Simulation summary

[r2SCAN] Al2BP2As (space group P3m1, trigonal): lowest optical phonon at the zone centre (negative if imaginary) = 97.22 cm⁻¹, mean lattice thermal conductivity at 300 K = 47.87 W/(m K), lattice thermal conductivity across the c axis at 300 K = 51.74 W/(m K), lattice thermal conductivity along the c axis at 300 K = 40.14 W/(m K), mean lattice thermal conductivity at 300 K with a single isotope of each element = 48.22 W/(m K)
[HSE06] ordered In0.2Ga0.8P0.6As0.4 (space group R3m, rhombohedral), under uniaxial strain of +1.5% in the [11-20] direction: lattice constant a = 3.988 Å, lattice constant c = 48.81 Å, density = 4.672 g/cm³, mean distance to the nearest neighbour = 2.401 Å, shortest distance from In to its first shell of neighbours = 2.497 Å, longest distance from In to its first shell of neighbours = 2.633 Å
[PBEsol] Li3PTeSe3 (space group Cm, monoclinic), (100) biaxial strain, ε = -0.75%: energy relative to the unstrained cell = 0.445 meV/atom, mean in-plane stress, positive in tension = -0.383 GPa
[r2SCAN] ordered ZnS0.25Se0.25Te0.5 (space group P3m1, trigonal): lowest optical phonon at the zone centre (negative if imaginary) = 36.87 cm⁻¹
[HSEsol] Ti6ZnSn (space group Pm-3, cubic), cell parameters taken from Ti6ZnGa: density of states within about 0.2 eV of the Fermi level = 0.698 states/eV per atom
[HISS] rutile tin dioxide (space group P4_2/mnm, tetragonal), (110) biaxial strain, ε = +2.4%: theoretical band gap = 3.48 eV; vs measured: unstrained SnO2 (P42/mnm): band gap 3.5 eV (approximate)
[r2SCANh] Cd2SiO4 (space group C2/m): theoretical smallest direct gap = 2.384 eV
[MACE-MPA-0 (machine-learned potential)] SrZnSi (space group P6_3/mmc, hexagonal): lowest optical phonon at the zone centre (negative if imaginary) = 80.50 cm⁻¹
[HSE06] ZrIrAuAl (space group F-43m, cubic): density of states within about 0.2 eV of the Fermi level = 0.458 states/eV per atom, mean Fermi velocity = 5.842 10⁵ m/s
[PET-OMAD-S+D3(BJ) (machine-learned potential)] GaSeF (space group R3m, rhombohedral), P = 6 GPa: lowest optical phonon at the zone centre (negative if imaginary) = 119.2 cm⁻¹
[PBEsol] HfZrGe (space group P4/nmm, tetragonal): lowest optical phonon at the zone centre (negative if imaginary) = 86.34 cm⁻¹, resistivity from phonons at 300 K (in the basal plane) = 29.05 μΩ cm, resistivity from phonons at 300 K (along c) = 36.01 μΩ cm, electron-phonon coupling constant λ = 0.438, electrons' mean free path at 300 K = 5.383 nm
[HSE06] LiMgPtSb (space group F-43m): formation energy = -0.73 eV/atom
[HSE06] Nb2GeSn (space group R-3m), on the lattice of Pb2GeSn: density of states within about 0.2 eV of the Fermi level = 0.566 states/eV per atom
[v2-sregTM] Si4CGe3 (space group Amm2, orthorhombic): density of states within about 0.2 eV of the Fermi level = 0.065 states/eV per atom
[MS0] B2 cobalt monosilicide, under uniaxial strain of +1% in the [001] direction: net magnetic moment = 0.47 μB/atom
[HSE03] Ag5In (space group R32, rhombohedral): density of states within about 0.2 eV of the Fermi level = 0.258 states/eV per atom
[PBEsol] Heusler ScCu2In: lattice constant a = 6.321 Å, density = 7.544 g/cm³, mean distance to the nearest neighbour = 2.737 Å; vs measured: a = 6.362 Å (MnCu2Al type)
[HSEsol] Zr2FeGe (space group P2_1/m, monoclinic) (remark: doubtful: it relaxed to a cell whose proportions differ from the given one's by over 8%): volume = 17.2 Å³/atom
[PBEsol] GaAlNP (space group R3m, rhombohedral), P = 4 GPa: lowest optical phonon at the zone centre (negative if imaginary) = 112.4 cm⁻¹
[r2SCAN] HgP2 (space group P6_3/mmc, hexagonal) (remark: doubtful: it relaxed to a cell whose proportions differ from the given one's by over 8%; without LO-TO splitting): highest zone-center phonon frequency = 536 cm-1
[SevenNet-l3i5 (machine-learned potential)] Rh2CuZn3 (space group Cmmm, orthorhombic), cell parameters taken from Rh2AgZn3 (remark: without LO-TO splitting): highest zone-center phonon frequency = 202 cm-1
[HSE06] KNaAl2Po3Te (space group C2, monoclinic): volume = 32.8 Å³/atom
[PBEsol] lithium zinc arsenide (LiZnAs) (space group P6_3/mmc, hexagonal): elastic Debye temperature = 283.1 K
[r2SCAN] LaSiAl3 (space group I4mm, tetragonal), cell parameters taken from LaGaAl3: resistivity times mean free path, ρλ (along c) = 12.62 10⁻¹⁶ Ω m²